Calculated properties

1. PaIrZn (Pnma): DFT-PBEsol V/N 18.4 Å^3/atom
2. Br₆Pb₂Pt (#14): r²SCAN+rVV10 V/N 29.2 Å^3/atom